Simulation summary

pristine Ru(0001), reaction [C4H9S]* + TiI4 → I* + [C4H9S]TiI3 at a full inhibitor layer of butanethiol (bound by BuSH → C4H9S* + ½ H2; 5.7 per nm²), less one molecule per cell,, 1.57 nm² cell, gas at 10 Pa by transition-state theory on rev-vdW-DF2//r2SCAN+rVV10 (remark: not checked against measurements; from a constrained structure, not a true saddle; the adsorbed precursor is ionized, so this holds only at about one per cell; the products lie above the transition state; the top may be a constrained point on the way into the layer; with estimated vibrations) → Arrhenius activation energy of the reaction from the adsorbed state (400 °C) 1.11 eV, log10 of the rate constant of the reaction from the adsorbed state in s⁻¹ (400 °C) 4.4
amorphous HfO2 surface bearing 6.7 OH groups per nm², reaction [C6H6N]* + Hf(OiPr)4 → OiPr* + [C6H6N]Hf(OiPr)3 (Hf(OiPr)4 = tetraisopropoxohafnium) at a full inhibitor layer of aniline (bound by aniline + OH* → C6H6N* + H2O; 4.2 per nm²), less one molecule per cell,, 1.19 nm² cell, gas at 10 Pa by transition-state theory on HSE06-D3(BJ)//r2SCAN+rVV10 (remark: not checked against measurements; crowded by its periodic images; from a constrained structure, not a true saddle; one patch of a glass that a learned potential made; with estimated vibrations) → Arrhenius activation energy of the reaction from the adsorbed state (250 °C) 0.72 eV, log10 of the rate constant of the reaction from the adsorbed state in s⁻¹ (250 °C) 2.2
methylated a-SiO2 (SiOCH model) with 2.8 Si-CH3 and 1.4 OH per nm², reaction OH* + PhPO3H2 → C6H6O3P* + H2O (PhPO3H2 = phenylphosphonic acid), 1.45 nm² cell, gas at 10 Pa by transition-state theory on r2SCAN+rVV10 (remark: this method missed its lab check on sticking probabilities; a higher saddle may lie on the way; one patch of a glass that a learned potential made; the slab may have a lower form) → Arrhenius activation energy of the reaction from the adsorbed state (250 °C) 0.96 eV, log10 of the prefactor of the reaction from the adsorbed state in s⁻¹ (250 °C) 12.4, log10 of the rate constant of the reaction from the adsorbed state in s⁻¹ (250 °C) 3.1, log10 of the reverse rate constant in s⁻¹ (250 °C) 7.5, log10 of the reaction probability per collision (250 °C) -3.3
TiN(100) (clean surface), reaction MoCl5 → MoCl4* + Cl* at a full inhibitor layer of benzoic acid (bound by PhCOOH → C7H5O2* + ½ H2; 5.6 per nm²), less one molecule per cell,, 1.78 nm² cell, gas at 10 Pa by transition-state theory on optB88-vdW//r2SCAN+rVV10 (remark: not checked against measurements; each molecule is taken to wait as the bound ion; from a constrained structure, not a true saddle; the adsorbed precursor is ionized, so this holds only at about one per cell; the top may be a constrained point on the way into the layer; with estimated vibrations) → Arrhenius activation energy of the reaction from the adsorbed state (400 °C) 3.32 eV, log10 of the rate constant of the reaction from the adsorbed state in s⁻¹ (400 °C) -13.7
pristine W(110), reaction SiH3(NSi2H6) → SiH2(NSi2H6)* + H* at a full inhibitor layer of butanethiol (bound by BuSH → C4H9S* + ½ H2; 6.1 per nm²), less one molecule per cell,, 1.48 nm² cell, gas at 10 Pa by transition-state theory on optB88-vdW//r2SCAN+rVV10 (remark: not checked against measurements; from a constrained structure, not a true saddle; other bonds change too; the reference layer relaxed to a lower form; the top may be a constrained point on the way into the layer; with estimated vibrations) → Arrhenius activation energy of the reaction from the adsorbed state (250 °C) 0.34 eV, log10 of the rate constant of the reaction from the adsorbed state in s⁻¹ (250 °C) 8.8, log10 of the reverse rate constant in s⁻¹ (250 °C) 1.8, log10 of the reaction probability per collision (250 °C) -2.8
pristine Cu(111), reaction Al(iBu)3 → AlC8H18* + C4H8* + H* (in which further bonds part too; Al(iBu)3 = triisobutylaluminium), 1.48 nm² cell, gas at 10 Pa by transition-state theory on rev-vdW-DF2//r2SCAN+rVV10 (remark: this method missed its lab check on sticking probabilities; a lower path may exist) → Arrhenius activation energy of the reaction from the adsorbed state (250 °C) 0.78 eV, log10 of the rate constant of the reaction from the adsorbed state in s⁻¹ (250 °C) 4.9, log10 of the reaction probability per collision (250 °C) -0.5
a-Si3N4 with an areal density of 4.3 per nm² for NH2 and 4.3 per nm² for NH, reaction N-H* + HfCp(NMe2)3 → N-Hf(C5H5)(NMe2)2* + HNMe2 (HfCp(NMe2)3 = (cyclopentadienyl)tris(dimethylamido)hafnium), 1.16 nm² cell, gas at 10 Pa by transition-state theory on rev-vdW-DF2//r2SCAN+rVV10 (remark: this method missed its lab check on sticking probabilities; a lower, reacted state exists; its edge-sharing tetrahedra may be unusually reactive; one patch of a glass that a learned potential made; the slab has a lower form) → Arrhenius activation energy of the reaction from the adsorbed state (250 °C) 0.56 eV, log10 of the rate constant of the reaction from the adsorbed state in s⁻¹ (250 °C) 5.7, log10 of the reverse rate constant in s⁻¹ (250 °C) 10.4, log10 of the reaction probability per collision (250 °C) -5.4
Si0.5Ge0.5(100) with OH on each dimer's Si and H on its Ge, on alternate sides of the row, reaction O-H* + MoO2Cl2 → O-MoO2Cl* + HCl, 1.22 nm² cell, gas at 10 Pa by transition-state theory on r2SCAN+rVV10 (remark: this method missed its lab check on sticking probabilities; a lower, reacted state exists; one random arrangement of the alloy) → Arrhenius activation energy of the reaction from the adsorbed state (250 °C) 0.53 eV, log10 of the prefactor of the reaction from the adsorbed state in s⁻¹ (250 °C) 12.7, log10 of the rate constant of the reaction from the adsorbed state in s⁻¹ (250 °C) 7.6, log10 of the reverse rate constant in s⁻¹ (250 °C) 10.0, log10 of the reaction probability per collision (250 °C) -2.3